We ran transition-state theory on r2SCAN+rVV10 on MoCl5 adsorbed on SiO2 (amorphous, 4.1 surface F per nm²) (at a gas pressure of 10 Pa, in a 1.45 nm² simulation cell) (remark: not checked against measurements; one patch of a glass that a learned potential made; the slab has a lower form) and found that its log₁₀ of the equilibrium fractional surface coverage of the undissociated molecule at 250 °C, reactions excluded is -7.7.

We ran PBEsol on r2SCAN geometries on Na on Ta's site in amorphous Ta75Si25 (mean over sites) (remark: not checked against measurements; a learned potential made the glass) and found that its substitution energy relative to bulk Na and bulk Ta is 3.08 eV.

When an O atom (bonded to 1 In and 2 Ga; 3.39 Å from the defect) at interstitial H (charge +1; as a hydroxyl; nearest metals Ga at 2.4 Å, Zn at 2.5 Å, Ga at 2.5 Å, Ga at 2.8 Å and In at 2.9 Å) in amorphous In-Ga-Zn oxide (In:Ga:Zn = 2:2:1) is calculated with LAK on r2SCAN geometries (remark: such values missed their lab check; a learned potential made the glass; includes a lasting rearrangement of the glass), the nuclear quadrupole coupling constant C_Q of ¹⁷O is 4.93 MHz.

We ran harmonic transition-state theory on rev-vdW-DF2 on breakdown of CH2C already adsorbed on ruthenium (0001) into CH2* and adsorbed C (remark: this method missed its lab check on barriers) and found that its log10 of the forward rate constant in s⁻¹ at 200 °C is -1.6, its log10 of the forward rate constant in s⁻¹ at 300 °C is 1.0, its log10 of the forward rate constant in s⁻¹ at 400 °C is 2.8 and its log10 of the reverse rate constant in s⁻¹ at 300 °C, per site at unit coverages is 1.7.

When a C atom (bonded to H and 2 C; one of 4 alike) of intact adsorbed RuCp2 on bare C54-phase TiSi2(001) (adsorption density 0.64 nm⁻²) is calculated with r2SCAN on r2SCAN+rVV10 geometries (remark: the thin slab distorts; the surface is metastable, as it has a lower form; partly dissociated, with a bond stretched by over 18%), the ground-state Bader charge of C is -0.09 e and the range of initial-state C 1s core-level shifts among like atoms (max − min) is 0.07 eV.

We ran ωB97M-V//ωB97X-D3(BJ) on gaseous IrOBr4⁺ (rearranged, cation of: tetrabromooxoiridium) and found that its ground-state multiplicity is 1.

We ran r2SCAN+rVV10 on a C atom (bonded to H, 2 C and Hf; one of 5 alike) of intact adsorbed HfCp(NMe2)3 on Mo(110)-(2×1) with 0.5 ML of O in threefold hollow sites (adsorption density 0.89 nm⁻²) (remark: at best metastable, as a reacted form is lower) and found that its C-H bond distance is 1.08 angstrom, its minimum C–C bond length is 1.41 angstrom, its C-C bond length (max) is 1.42 angstrom, its C-Hf bond distance is 2.55 angstrom and its height h above the top non-H atom of the adsorbate-free slab is 4.1 angstrom.

When the reaction H* + H* → H2(g) (recombinative desorption) at two neighbouring top atoms (In-H and Ga-H) on hydrogen-terminated GaN(0001) surface (0.75 ML H coverage, 1.05 nm² surface cell) is calculated with r2SCAN+rVV10, the Bader charge of the reacting Ga atom at the transition state is 1.59 e and the Bader charge of the reacting In atom at the transition state is 0.80 e.

When gaseous TiClI (name: chloroiodotitanium) is calculated with ωB97M-V without VV10//ωB97X-D3(BJ), the μ_tot is 0.09 D.

We ran CCSD(T)//ωB97X-D3(BJ) on the gas-phase ion-pair formation e⁻ + InH2(OMe) → InH(OMe)⁺ + H⁻ + e⁻ (remark: not checked against measurements) and found that its thermodynamic energy threshold E_thr at 0 K is 9.22 eV.

When the reaction SiHI3* → SiI3* + H* on Cu(111) is calculated with harmonic transition-state theory on RPBE//rev-vdW-DF2 (remark: it probably has a faster way to split; no saddle was found on the path; further bonds break past the saddle), the log10 of the reverse rate constant in s⁻¹ at 300 °C, per site at unit coverages is 3.9 and the log10 γ at 300 °C, γ = reaction probability per gas-surface collision is -9.9.

We ran binary-encounter-Bethe (BEB) theory on Hartree-Fock orbitals with an ωB97M-V threshold on gaseous SnI (name: tin monoiodide) (remark: not checked against measurements) and found that its total ionization cross section at an incident electron energy of 50 eV is 10.6 Å², its total ionization cross section at an incident electron energy of 70 eV is 10.0 Å², its total ionization cross section at an incident electron energy of 100 eV is 8.91 Å², its total ionization cross section at an incident electron energy of 200 eV is 6.22 Å², its total ionization cross section at an incident electron energy of 500 eV is 3.31 Å² and its total ionization cross section at an incident electron energy of 1000 eV is 1.93 Å².

We ran scalar-relativistic CCSD(T) on the Ar + Pt system (two neutral atoms in free space) (lowest potential curve found, separated-atom asymptote set to zero) (remark: not checked against measurements) and found that its pair potential V(r) at r = 0.4 Å is 3775.1 eV, its pair potential V(r) at r = 0.45 Å is 2666.1 eV, its pair potential V(r) at r = 0.5 Å is 1928.0 eV, its pair potential V(r) at r = 0.6 Å is 1078.8 eV, its pair potential V(r) at r = 0.7 Å is 637.8 eV and its pair potential V(r) at r = 0.8 Å is 380.5 eV.

When an O atom (bonded to 3 In and 1 Ga; 3.39 Å from the defect) at interstitial H (charge +1; as a hydroxyl; nearest metals In at 2.6 Å, Ga at 2.6 Å, In at 2.6 Å, Ga at 2.6 Å and In at 2.9 Å) in amorphous In-Ga-Zn oxide (In:Ga:Zn = 2:1:1) is calculated with LAK on r2SCAN geometries (remark: such values missed their lab check; a learned potential made the glass; includes a lasting rearrangement of the glass), the nuclear quadrupole coupling constant C_Q of ¹⁷O is 2.11 MHz.

We ran r2SCAN on r2SCAN+rVV10 geometries on a Mo atom (in MoO2; bonded to 2 O, and to 2 O of the surface) of the adsorbed product of the step O-H* + O-MoO2Cl* → (O)2MoO2* + HCl (earlier: MoO2Cl2 binds at O-H and loses Cl as HCl) on a-InGaZnO4 (6.9 OH/nm²) (adsorption density 0.86 nm⁻²) (remark: one small patch, and a learned potential made the glass; the surface is metastable, as it has a lower form; the product may have lower forms; less sure, as electrons probably drifted into a level that the hole pulls down) and found that its Bader atomic charge q(Mo) in the core-hole final state, hole charge counted is 2.38 e and its increase in the adsorbate's Bader electron population with the core hole (an overestimate of the charge transfer) is 0.67.

We ran DFT (r2SCAN) on N on O's site in amorphous In-Ga-Zn oxide (In:Ga:Zn = 3:2:1) (at an O site originally bonded to Ga at 1.88 Å, Zn at 1.98 Å, In at 2.36 Å, In at 2.58 Å, Fermi level at the conduction band minimum, against ½N2 and ½O2) (remark: a learned potential made the glass; not checked against measurements, and a related check on crystals missed; one site in one model) and found that its energy of formation for charge state +1 is 5.20 eV and its energy of formation for charge state -1 is 3.60 eV.

When the reaction SiMe2Cl2 → SiC2H6* + Cl* + Cl* (in which further bonds part too; SiMe2Cl2 = dichlorodimethylsilane) on bare W(110) (1.13 nm² cell, gas at 10 Pa) is calculated with transition-state theory on optB88-vdW//r2SCAN+rVV10 (remark: r2SCAN+rVV10 missed its lab check on sticking probabilities; other bonds change too), the log10 of the net rate per site in s⁻¹ at 150 °C, ignoring competing reactions is 2.7, the log10 of the net rate per site in s⁻¹ at 250 °C, ignoring competing reactions is 2.1, the log10 of the net rate per site in s⁻¹ at 350 °C, ignoring competing reactions is 1.8 and the log10 of the net rate per site in s⁻¹ at 450 °C, ignoring competing reactions is 1.6.

We ran TASK on r2SCAN geometries on bulk Si (Fd-3m) containing Sb_Si defects at a site fraction of 1.56% (7.7×10²⁰ cm⁻³) (periodic dopants in the neutral charge state, lattice vectors of the r2SCAN-relaxed undoped host, spin-orbit effects omitted) (remark: the same calculation in HSE06 missed its lab check) and found that its calculated band gap change of the undoped host at the same electron concentration in a jellium background is -0.018 eV, its optical effective mass m*_opt of the dopant-free host with as many extra electrons and a uniform neutralizing background is 0.348 m_e and its unscreened plasma energy ħω_p of the undoped host at the same electron density in jellium is 1.75 eV.

When a non-defective Si–O linkage near the a-SiO2/a-InGaZnO4 heterointerface (model 2) (2.1 Å into the amorphous SiO2 from interface 1, total charge 0, reaction: Si-O + H2 → Si-H + H-O) is calculated with r2SCAN+rVV10 (remark: one path at one site in one model; may include a change elsewhere in the stack; the reactants have a lower arrangement; not checked against measurements), the EIS − E(site⁰) − E(H2, gas) is 0.04 eV.

When gaseous SnHI (name: hydridoiodotin) is calculated with ωB97X-D3(BJ), the interatomic distance d(Sn-H) is 1.764 angstrom, the interatomic distance d(Sn-I) is 2.673 angstrom and the H-Sn-I bond angle is 93 °.

We ran r2SCAN-D4/SMD//B3LYP-D4 on the aqueous cleavage of the Si-N bond of Si(NHSiH3)(NH2)2-NHSiH3 (a cluster model of silicon nitride) by water (3 further explicit waters, in pure water, associative path) (remark: this method missed its lab check; the change with temperature is unreliable; ωB97M-V's Si-N barriers are far below those from measured etch rates) and found that its log₁₀(k_TST/s⁻¹) per bond (pure H₂O, 80 °C) is 1.2 and its log₁₀(k_TST/s⁻¹) per bond (pure H₂O, 160 °C) is 1.8.

We ran rev-vdW-DF2//r2SCAN+rVV10 on the reaction OH(surface) + HF(g) → F(surface) + H2O(g) on hydroxylated anatase TiO2(001), with 4.7 terminal OH per nm², after replacing 0.8 OH per nm² by F (1.28 nm² cell) (remark: not checked against measurements) and found that its mean ΔE_rxn from zero up to this coverage is -0.43 eV.

When a single gas-phase pair of neutral Ni atoms (lowest potential curve found, separated-atom asymptote set to zero) is calculated with scalar-relativistic Hartree-Fock (remark: not checked against measurements), the pair potential V(r) at r = 2 Å is 2.638 eV.

We ran rev-vdW-DF2 with spin-orbit coupling on an antiparallel bilayer of MoSi2N4 in AbBcBbA CbBaBbC stacking (stacking order: bottom → top, anions: uppercase) (remark: not checked against measurements) and found that its Ev(Γ) vs. top-surface vacuum level is -5.544 eV, its projected weight of the highest-energy valence band state on layer 1 from the bottom is 50 %, its projected weight of the highest-energy valence band state on layer 2 from the bottom is 50 %, its CB edge position (K point) vs. top vacuum level is -3.835 eV, its layer-resolved CBM weight (layer 1, numbered bottom to top) is 50 % and its layer-resolved CBM weight (layer 2, numbered bottom to top) is 50 %.

When gaseous TaO(OMe) (name: methoxooxotantalum) is calculated with CCSD(T)//ωB97X-D3(BJ) (remark: not checked against measurements), the IP_vert is 7.42 eV, the adiabatic ionization potential is 7.34 eV, the electron affinity at the fixed neutral geometry is 0.78 eV, the EA_adiab is 1.04 eV and the vertical detachment energy of the anion is 1.41 eV.

When a Ge(Mg) center in MgO (space group Fm-3m) (defect conc. 1E20/cm³, charge 0) is calculated with r2SCAN + T-matrix and Boltzmann transport (remark: this method missed its lab check), the phononic thermal conductivity kph at 200 K is 59.5 W/m·K, the phononic thermal conductivity kph at 400 K is 31.3 W/m·K and the phononic thermal conductivity kph at 600 K is 20.8 W/m·K.

When the gas-phase dissociative ionization e⁻ + iBu → Me2C=CH2⁺ + H + 2 e⁻ (parent molecule: isobutyl radical) is calculated with r2SCAN-D4//ωB97X-D3(BJ) (remark: not checked against measurements), the thermodynamic energy threshold E_thr at 0 K is 10.17 eV.

We ran ωB97M-V/SMD//B3LYP-D4 on the fifth transition state in the aqueous cleavage of the Si-N bond of Si(NH2)2F-N(SiH3)2 (a cluster model of silicon nitride) by water (3 further explicit waters, in pure water, associative path; at this point: H transfer) and found that its Si–N(leaving group) Wiberg bond index is 0.48, its charge of the central Si in Knizia's intrinsic atomic orbital scheme is 1.79 e and its IAO charge on the leaving N is -1.16 e.

When interstitial C next to interstitial H in 4H-SiC (space group P63mc) (4H polytype, charge -1, C1 symmetry, local vibrational mode: the 2nd highest of 7 found about its light atoms, a bend or wag of H across its bond to C) is calculated with HSE06 at r2SCAN's lattice (remark: further local modes may be missing), the harm. freq. is 1467 cm^-1.

We ran DFT (PBEsol) on (Ca, Zr) co-doped layered hexagonal GaN with 25% Ca and 25% Zr on the cation sites, layers held flat (0 GPa, Ga24Ca12Zr12N48 quasirandom supercell, single configuration) (remark: not checked against measurements) and found that its total energy relative to the wurtzite structure is 108.9 meV per formula unit.

We ran DFT (r2SCAN) on an N dangling bond (backed by two Si) near the interface of Si3N4 on the polar faces of GaN (1.8 Å into the amorphous Si3N4 from interface 2, the N face, (000-1), of GaN against Si3N4, total charge 0, reaction: among the atoms of N• + H2, a step that breaks N-H and N-H and forms N-H) (remark: one path at one site in one model; a more direct path may be much lower; more than one step, with one saddle converged; not checked against measurements) and found that its ETS relative to neutral DB + H2(g) is 0.13 eV.

We ran hybrid DFT (HSE06) on an Al atom (bonded to 4 O at 1.69 to 1.84 Å; 2.3 Å from the defect's centre; 1.8 Å into the amorphous Al2O3 from the interface at the Ga face (0001) of GaN) at an O vacancy (charge +2; 0.8 Å into the amorphous Al2O3 from the interface at the Ga face (0001) of GaN) in a stack of Al2O3-covered GaN(0001) (remark: one small model of the interface; the glass has partly ordered; includes a wider rearrangement of the stack) and found that its ground-state intrinsic atomic orbital charge q_IAO of Al is 1.34 e.